crystal; symmetry; system; experiment; theory; remark; result
Bi0.125Nb1.875O5; C2/c; randomly substituted solid solution; -; HSE06; -; calculated energy band gap 3.29 eV
BaP4Te2; Pnma; As on the P site (As_P), Wyckoff 4c, x = 0.38, y = 0.25, z = 0.12, in the chemical potential limit that most favors the defect; -; r2SCAN+rVV10 with HSE06 band edges; further charges may be stable; "ΔEf(q = +2) with the Fermi energy at the VBM 0.01 eV; ΔEf(q = +1) with the Fermi energy at the VBM 0.06 eV; ΔEf(q = 0) with the Fermi energy at the VBM 0.08 eV"
double perovskite Ba2InSbO6; -; Mg on the In site (Mg_In); -; r2SCAN with HSE06 band edges; further charges may be stable; full width at half maximum of the emission band at 300 K for electron capture at charge 0 0.59 eV
gallium(III) antimonide; -; defect pair of Be on the Ga site and a Sb vacancy (Be_Ga–V_Sb); -; r²SCAN; "the host may rearrange around Be_Ga–v_Sb(-2); v_Sb(-1) can rearrange into a lower defect; v_Sb can rearrange into a lower defect"; pair binding energy (positive = bound) for (Be_Ga-V_Sb)^{2-} formed from Be_Ga^{-} + V_Sb^{-} 0.11 eV
Cu5As2; Ibam; (021) surface, ending in 2 Cu over CuAs2; -; r²SCAN; -; specific surface energy 0.71 J/m²
Zr5Al4; P63/mcm; neutral Al vacancy, site 2b at 0 0 0, Al-rich; -; r²SCAN; -; "formation energy of the unrelaxed defect 1.59 eV; net moment change 0.0 μB"
h-boron nitride; -; S on the N site (S_N); BN (cubic, F-43m): defect level below the conduction band = 0.32 eV (single crystal, for S, donor, activation energy); HSE06; The perfect crystal gains by a distortion that a defect or a carrier set off in another calculation, so it is probably unstable at 0 K, and these numbers are for the undistorted form; "(+/0) level relative to the valence band maximum 4.06 eV; (+/0) level's depth below the conduction band minimum 0.82 eV; (0/-) level relative to the valence band maximum 4.68 eV; (0/-) level's depth below the conduction band minimum 0.19 eV"
Th3Tl5; Cmcm; (110) surface, ending in Tl over 2 Th; -; r²SCAN; -; work function Φ 3.51 eV
Ni3S4; Fd-3m; (110) surface, ending in half a plane of S over half a plane of Ni, half a plane of S and Ni2S2; -; r²SCAN; -; magnetization integrated within the sphere around each topmost Ni atom 0.41 μB
C5H9ErN2O8; C222_1; (1 0 0) surface, terminated by a half-occupied layer of H6C4, with 2 H beneath, from the bulk band edges; -; HSE06; 4f levels left out; ionisation energy 8.04 eV
TiV2N; P4/nmm; (0 0 1) surface, TiN-terminated, with V beneath; -; r²SCAN; -; work function Φ 3.14 eV
CsTmZnSe3; Cmcm; Cs-on-Tm antisite defect (Cs_Tm); -; HSE06; "further charges may be stable; 4f levels left out"; "(0/2-) level relative to the valence band maximum 1.00 eV; (0/2-) level's depth below the conduction band minimum 2.06 eV"
ZrNF; P21/c; (100) surface, ending in F over Zr, from the bulk band edges; -; HSE06; -; ionisation energy 6.28 eV
tetragonal stannous oxide; -; defect pair of Y on the Sn site and Y on the Sn site (Y_Sn–Y_Sn); -; r²SCAN; -; pair binding energy (positive = bound) for (Y_Sn-Y_Sn)^{2+} formed from Y_Sn^{+} + Y_Sn^{+} 0.14 eV
BaZr(BO3)2; R-3; O vacancy, in the growth that favours it most; -; r2SCAN with HSE06 band edges; further charges may be stable; E_form (EF at midgap) 1.43 eV
ThRhGa; P-62m; (11-21) surface, terminated by 2 Rh, with 2 Th beneath and, on the other side, Ga-terminated, with Rh beneath; -; r²SCAN; -; "γ_avg 1.32 J/m²; mean tensile surface stress averaged over in-plane directions 1.8 N/m"
Er2RhSi3; P6_3/mmc; neutral Er vacancy (V_Er), 2b site (0, 0, 0.25), under Er-rich conditions; -; r²SCAN; -; energy of formation 4.55 eV
Ca3HfZr2N6; C2/m; H interstitial defect (H_i), at the chemical potential limit most favorable to the defect; -; r2SCAN with HSE06 band edges; -; E_form (EF at midgap) 0.72 eV
galena (PbS); Fm-3m; interstitial Pb, in the growth that favours it most; -; r2SCAN+rVV10 with HSE06 band edges; further charges may be stable; "ΔEf(q = +2) with the Fermi energy at the VBM 1.40 eV; ΔEf(q = 0) with the Fermi energy at the VBM 2.88 eV"
HfSnS3; Pnma; interstitial S; -; r2SCAN+rVV10 with HSE06 band edges; further charges may be stable; "(0/2-) level relative to the valence band maximum 1.28 eV; (0/2-) level's depth below the conduction band minimum 0.39 eV"
SrBON; P2_1/c; (0 0 1) surface, O-terminated, with O and Sr2B2N beneath; -; r²SCAN; -; "offset of occupied surface levels above the VB edge 0.49 eV; bulk CBM minus lowest unoccupied surface-state energy 0.35 eV; half the trace of the surface stress tensor (tensile positive) -0.7 N/m"
Ba2Ag2NiO2Se2; I4/mmm; Ag migration by the interstitial mechanism, charge: 1, path: the easiest; -; r2SCAN on a learned potential's paths; -; migration energy barrier 0.02 eV
orthorhombic LaFeO3; Pnma; -; -; r2SCAN+U; -; "nearest-neighbour bond length d(Fe–O) 2.01 angstrom; nearest-neighbour bond length d(La–O) 2.41 angstrom"
Rb4Th2(P2Se6)3; P-1; Rb vacancy (V_Rb), 2i site at (0.3, 0.83, 0.65); -; HSE06; further charges may be stable; "(0/-) level relative to the valence band maximum 0.33 eV; (0/-) level's depth below the conduction band minimum 2.00 eV"